clean Si(001)-2×1, with its top layer of Ge, neutral Al atom on Si's site, 2.36 nm² cell / r2SCAN+rVV10 (remark: this method missed its lab check; may include the trapping of the dopant's carrier) / E(layer 2) − E(layer 9) -0.64 eV / segregation energy from the ninth to the third atomic layer (between the dimer rows), negative if favourable -0.30 eV / segregation energy from layer 9 to layer 3 (beneath a dimer row), negative if favorable -0.64 eV / fourth-layer segregation energy between the dimer rows, referenced to the ninth layer, negative if favourable -0.22 eV / energy of the atom in the fourth layer under a dimer row relative to the ninth layer -0.21 eV / E<sub>seg</sub>, 9th → 6th layer (negative if favorable) -0.05 eV
diamond(001)-2×1, clean, neutral S atom on C's site, periodic surface cell, 1.01 nm² / RPBE//r2SCAN+rVV10 (remark: r2SCAN+rVV10 missed its lab check; a carrier lies partly on the slab's underside; a structure isn't fully relaxed; its electronic state is in doubt; the reference's carrier lies at the surface, so it depends on that one's depth) / E(layer 2) − E(layer 9) -5.59 eV